Calculated properties

NiHfP (Pnma), neutral vacant nickel site (Va(Ni)), 24-atom cell, from the pure elements; PET-OMat-S (machine-learned potential); defect formation enthalpy ΔHf 1.11 eV